DFT results

a pair of neutral Mo and Bi atoms in vacuum (lowest-energy state found, separate α and β spatial orbitals) was studied in scalar-relativistic MP2 (remark: unlike r2SCAN's), where its excess of α over β electrons at an interatomic distance of 0.5 Å equals 3. a pair of neutral H and Cd atoms in vacuum (lowest-energy state found, separate α and β spatial orbitals) was studied in scalar-relativistic r2SCAN, where its excess of α over β electrons at an interatomic distance of 1.2 Å equals 1, its excess of α over β electrons at an interatomic distance of 1.3 Å equals 1, its excess of α over β electrons at an interatomic distance of 1.4 Å equals 1 and its excess of α over β electrons at an interatomic distance of 1.5 Å equals 1. a pair of neutral Rb and Tl atoms in vacuum (lowest-energy state found, separate α and β spatial orbitals) was studied in scalar-relativistic r2SCAN, where its excess of α over β electrons at an interatomic distance of 2.4 Å equals 2, its excess of α over β electrons at an interatomic distance of 2.6 Å equals 2, its excess of α over β electrons at an interatomic distance of 2.8 Å equals 2 and its excess of α over β electrons at an interatomic distance of 3 Å equals 2. an isolated pair of neutral Mg and Sb atoms (lowest electronic state found, spin-unrestricted) was studied in scalar-relativistic r2SCAN (remark: the basis may hold a barely bound electron too tightly), where its excess of α over β electrons at an interatomic distance of 0.4 Å equals 1. Within scalar-relativistic MP2, the Zr–Zr pair (neutral atoms, isolated) (lowest-energy state found, separate α and β spatial orbitals) (remark: unlike r2SCAN's) is found to have an excess of α over β electrons at an interatomic distance of 0.3 Å of 2, an excess of α over β electrons at an interatomic distance of 1.3 Å of 2, an excess of α over β electrons at an interatomic distance of 1.4 Å of 2, an excess of α over β electrons at an interatomic distance of 1.5 Å of 2 and an excess of α over β electrons at an interatomic distance of 1.6 Å of 2. a pair of neutral S and Tl atoms in vacuum (lowest-energy state found, separate α and β spatial orbitals) was studied in scalar-relativistic PBE0 (remark: unlike r2SCAN's), where its excess of α over β electrons at an interatomic distance of 0.3 Å equals 1. an isolated pair of neutral C and Xe atoms (lowest electronic state found, spin-unrestricted) was studied in scalar-relativistic r2SCAN, where its excess of α over β electrons at an interatomic distance of 0.45 Å equals 2, its excess of α over β electrons at an interatomic distance of 0.5 Å equals 2, its excess of α over β electrons at an interatomic distance of 0.6 Å equals 0.00, its excess of α over β electrons at an interatomic distance of 0.7 Å equals 0.00, its excess of α over β electrons at an interatomic distance of 0.8 Å equals 0.00 and its excess of α over β electrons at an interatomic distance of 0.9 Å equals 2. a pair of neutral Cl and Xe atoms in vacuum (lowest-energy state found, separate α and β spatial orbitals) was studied in scalar-relativistic LDA (remark: unlike r2SCAN's), where its excess of α over β electrons at an interatomic distance of 0.35 Å equals 1 and its excess of α over β electrons at an interatomic distance of 0.6 Å equals 1. Within scalar-relativistic r2SCAN, a pair of neutral Na and Kr atoms in vacuum (lowest-energy state found, separate α and β spatial orbitals) is found to have an excess of α over β electrons at an interatomic distance of 1.1 Å of 1, an excess of α over β electrons at an interatomic distance of 1.2 Å of 1, an excess of α over β electrons at an interatomic distance of 1.3 Å of 1, an excess of α over β electrons at an interatomic distance of 1.4 Å of 1, an excess of α over β electrons at an interatomic distance of 1.5 Å of 1 and an excess of α over β electrons at an interatomic distance of 1.6 Å of 1. Within scalar-relativistic r2SCAN, a pair of neutral K and Pt atoms in vacuum (lowest-energy state found, separate α and β spatial orbitals) is found to have an excess of α over β electrons at an interatomic distance of 0.3 Å of 1, an excess of α over β electrons at an interatomic distance of 0.35 Å of 1, an excess of α over β electrons at an interatomic distance of 0.4 Å of 1, an excess of α over β electrons at an interatomic distance of 0.45 Å of 1, an excess of α over β electrons at an interatomic distance of 0.5 Å of 1 and an excess of α over β electrons at an interatomic distance of 0.6 Å of 1. a pair of neutral Sc and Cu atoms in vacuum (lowest-energy state found, separate α and β spatial orbitals) was studied in scalar-relativistic r2SCAN, where its excess of α over β electrons at an interatomic distance of 1.2 Å equals 2, its excess of α over β electrons at an interatomic distance of 1.3 Å equals 2, its excess of α over β electrons at an interatomic distance of 1.4 Å equals 2, its excess of α over β electrons at an interatomic distance of 1.5 Å equals 2, its excess of α over β electrons at an interatomic distance of 1.6 Å equals 2 and its excess of α over β electrons at an interatomic distance of 1.8 Å equals 2. Within scalar-relativistic r2SCAN, a pair of neutral C and Ni atoms in vacuum (lowest-energy state found, separate α and β spatial orbitals) is found to have an excess of α over β electrons at an interatomic distance of 0.1 Å of 2, an excess of α over β electrons at an interatomic distance of 0.125 Å of 2, an excess of α over β electrons at an interatomic distance of 0.15 Å of 2, an excess of α over β electrons at an interatomic distance of 0.2 Å of 2, an excess of α over β electrons at an interatomic distance of 0.25 Å of 2 and an excess of α over β electrons at an interatomic distance of 0.3 Å of 2. a pair of neutral H and V atoms in vacuum (lowest-energy state found, separate α and β spatial orbitals) was studied in scalar-relativistic Hartree-Fock (remark: unlike r2SCAN's), where its excess of α over β electrons at an interatomic distance of 0.45 Å equals 2, its excess of α over β electrons at an interatomic distance of 0.5 Å equals 2, its excess of α over β electrons at an interatomic distance of 0.6 Å equals 2 and its excess of α over β electrons at an interatomic distance of 0.7 Å equals 2. a pair of neutral Ar and Sr atoms in vacuum (lowest-energy state found, separate α and β spatial orbitals) was studied in scalar-relativistic CCSD(T) (remark: less sure, as one determinant describes the pair poorly; unlike r2SCAN's), where its excess of α over β electrons at an interatomic distance of 1.1 Å equals 2. Within scalar-relativistic r2SCAN, an isolated pair of neutral Rb and La atoms (lowest electronic state found, spin-unrestricted) is found to have an excess of α over β electrons at an interatomic distance of 0.35 Å of 0.00, an excess of α over β electrons at an interatomic distance of 0.4 Å of 2, an excess of α over β electrons at an interatomic distance of 0.45 Å of 2, an excess of α over β electrons at an interatomic distance of 0.5 Å of 2, an excess of α over β electrons at an interatomic distance of 0.6 Å of 4 and an excess of α over β electrons at an interatomic distance of 0.7 Å of 2. Within scalar-relativistic LDA, a pair of neutral Fe and Te atoms in vacuum (lowest-energy state found, separate α and β spatial orbitals) (remark: unlike r2SCAN's) is found to have an excess of α over β electrons at an interatomic distance of 1.4 Å of 0.00.